DFT results

Crystal; System; Theory; Remark; Result
unsupported 5-cation-layer (111) slab cleaved from ferroelectric o-HfO₂ (Pca21); polar axis [001], coverage of 3 H₂O per 45 Å² on each face, with 1 H⁺ per 45 Å² shifted from the positive face to the negative face; r2SCAN+rVV10; not checked against measurements; "cation-plane spacing d(1–2), numbered inwards from the face at the positive end of the polarisation 2.949 Å; cation-plane spacing d(2–3), numbered inwards from the face at the positive end of the polarisation 2.939 Å; cation-plane spacing d(3–4), numbered inwards from the face at the positive end of the polarisation 2.939 Å; cation-plane spacing d(4–5), numbered inwards from the face at the positive end of the polarisation 2.932 Å"
a free-standing (-111) film of 8 cation layers cut from monoclinic (P21/c) Hf0.5Zr0.5O2; Hf and Zr in alternate planes, in-plane lattice relaxed, with areas as cut, bare; r2SCAN+rVV10; not checked against measurements; "interplanar spacing of cation planes 1 and 2, indexed from the surface with the higher vacuum energy level 3.170 Å; interplanar spacing of cation planes 2 and 3, indexed from the surface with the higher vacuum energy level 3.162 Å; interplanar spacing of cation planes 3 and 4, indexed from the surface with the higher vacuum energy level 3.161 Å; interplanar spacing of cation planes 4 and 5, indexed from the surface with the higher vacuum energy level 3.161 Å; interplanar spacing of cation planes 5 and 6, indexed from the surface with the higher vacuum energy level 3.162 Å; interplanar spacing of cation planes 6 and 7, indexed from the surface with the higher vacuum energy level 3.164 Å"
a free-standing (100) film of 6 cation layers cut from non-polar orthorhombic (Pbcn) ZrO2; indexed on a 5.0 × 5.6 × 5.2 Å cell, at +3% biaxial strain, bare; r2SCAN+rVV10; "not checked against measurements; the Pbcn crystal isn't quite a minimum"; "cation layer 1–2 spacing (surface layer = 1, avg. of both sides) 2.430 Å; cation layer 2–3 spacing (surface layer = 1, avg. of both sides) 2.447 Å; cation layer 3–4 spacing (surface layer = 1, avg. of both sides) 2.442 Å"